First-principles data

Within r2SCAN+rVV10, the reaction Hf-O + H2S → Hf-SH + H-O of one molecule with one Hf-O bond in HfSiO4 in non-crystalline form (one Hf–O bond, d = 2.09 Å, picked to give a low TS energy, attacked Hf with CN(O) = 6, leaving O with CN(Hf) = 3, angles to the bond 97° and 151°, before the molecule approaches) (remark: a learned potential made the glass) is found to have a net Bader charge of the hafnium atom under attack of 2.58 e and a Bader charge on the leaving O atom of -1.31 e.